| compound | symmetry | functional | result | expt. |
|---|---|---|---|---|
| Ag<sub>2</sub>C<sub>6</sub>Se<sub>5</sub>Sr<sub>4</sub> | P-1 | r²SCAN+rVV10 | calculated density 4.89 g cm⁻³; ΔE vs. competing phases 51 meV/atom; atomization energy per atom 5.44 eV/atom; density of states at the Fermi level 0.01 per eV per atom | - |
| BaFe<sub>2</sub>O<sub>4</sub> (barium monoferrite) | Cmc2<sub>1</sub> | r2SCAN meta-GGA | calculated density 4.83 g cm⁻³; ΔE vs. competing phases -55 meV/atom; atomization energy per atom 5.43 eV/atom | density = 4.806 g/cm³ (orthorhombic, X-ray density, XRD Rietveld refinement) |
| orthorhombic Mn₂CO₆S | Pmc2₁ | r²SCAN+U | calculated density 3.68 g cm⁻³; ΔE vs. competing phases 79 meV/atom | - |
| Li<sub>6</sub>Rh<sub>3</sub>Si | P-6m2 | DFT (PBE) | calculated density 4.14 g cm⁻³; ΔE vs. competing phases 135 meV/atom; atomization energy per atom 3.37 eV/atom; density of states at the Fermi level 0.35 per eV per atom | - |